Formula; System; Theory; Remark; Result
amorphous In-Ga-Zn oxide (In:Ga:Zn = 4:2:3); "In atom (bonded to 5 O; 3.53 Å from the defect) at an O vacancy holding one H (charge -1; as H on metal; the missing O was bonded to 1 In, 1 Ga and 1 Zn; nearest metals Ga at 1.8 Å, Zn at 2.5 Å, In at 2.6 Å, Zn at 3.0 Å and In at 3.5 Å)"; HSE06 on r2SCAN geometries; "such values missed their lab check, which had only other elements; a learned potential made the glass; it may ionize in a larger cell; metals trap two of the electrons, and in HSE06 such forms are almost never as stable as charge +1"; ¹¹⁵In NMR quadrupolar coupling parameter C_Q -192 MHz
(110) surface of silicon with every outermost atom terminated by a single hydrogen atom; etch step Cl2(g) → Cl (held as an anion, near the surface but with no covalent bond to it) + Cl (on the site's neighbour Si), with the surface's Si-Si parted, and Si-H formed (the first reaction of Cl2 near the Si-Si chain bond of (*Si)(*SiH)2SiH), simulation box with 1.25 nm² in-plane area; rev-vdW-DF2//r2SCAN+rVV10; not checked against measurements; E_ads of the reactant (negative if bound) -0.23 eV
substitutional Fe on the Pt site in freestanding 1T-PtS2 monolayer; -; HSE06; "a hybrid suits the metal reservoir poorly; a lower bound, as the guest's own compounds aren't counted; not checked against measurements"; "E_f (q = 0, Pt-rich, μ_Fe = μ(bcc Fe)) 0.81 eV; E_f (q = 0, S-rich, μ_Fe = μ(bcc Fe)) -0.63 eV"
Mn in place of Ni at the NiAl(110) / TaN(0001) (WC-type, Ta-terminated) coincidence interface; solute on the most open Ni site, one per 1.51 nm², 13:20 cell match, 16.1° rotation, TaN strain 1.5% and -0.6%; r²SCAN; "not checked against measurements; an idealized interface, with no sites tried inside the TaN"; segregation energy relative to a substitutional site in bulk NiAl (negative = favorable segregation) -0.57 eV
reaction Ti(N(CH3)2)2Cl2* → Ti(N(CH3)2)2Cl* + Cl* on Al-terminated Al3Ti(110) precovered with 8.6 C per nm²; slab area 1.4 × 10⁻¹⁴ cm² per cell; harmonic transition-state theory on RPBE//rev-vdW-DF2; "the surface itself rearranges; the layer rearranges into a lower form than its reference; it may split as it lands; the layer has a lower arrangement that the search missed; the barrier may be too high, as the path starts above the reactants' lowest state; counts from the reactant's rearranged layer; may include a further rebuilding of the surface; the barrier may be too low, as DFT didn't follow the whole path"; "log₁₀ of the forward rate constant k_f (s⁻¹) at 200 °C 10.1; log₁₀ of the forward rate constant k_f (s⁻¹) at 300 °C 10.7; log₁₀ of the forward rate constant k_f (s⁻¹) at 400 °C 11.0"
gas-phase ligand-exchange reaction HfF4 + GeH4 → HfHF3 + GeH3F; -; r2SCAN-D4//ωB97X-D3(BJ); not checked against measurements; molar reaction enthalpy Δ_rH at T = 298 K 167.6 kJ mol⁻¹
amorphous-phase Ga2O3; "O atom (bonded to 3 Ga; 3.49 Å from the defect) (the higher in coupling of 2 such) at interstitial H (charge -1; as H on metal; nearest metals Ga at 1.7 Å, Ga at 1.9 Å, Ga at 2.8 Å, Ga at 3.2 Å and Ga at 3.3 Å)"; HSE06 on r2SCAN geometries; "such values missed their lab check; a learned potential made the glass; usually not the lowest form at this charge"; ¹⁷O quadrupolar coupling constant C_Q 5.40 MHz
amorphous ternary oxide containing gallium and zinc in a mole ratio of 1 to 5; "Zn atom (bonded to 4 O; 3.44 Å from the defect) at an O vacancy (charge +2; the missing O was bonded to 4 Zn; nearest metals Zn at 2.3 Å, Zn at 2.4 Å, Zn at 2.6 Å, Zn at 3.3 Å and Zn at 3.4 Å)"; HSE06 on r2SCAN geometries; "such values missed their lab check; a learned potential made the glass; the sign means little, as η is near 1"; zinc-67 quadrupolar coupling C_Q -30.6 MHz